Calculated properties

When Ca6CuPdGa6Sn4 (P-62m) is calculated with rMS-RPBEl (remark: doubtful: it includes the strain energy of another functional's geometry), the E_mix (ref. Ca₃PdGa₃Sn₂ and Ca₃CuGa₃Sn₂, both P6̄2m) is -3.903 meV atom⁻¹.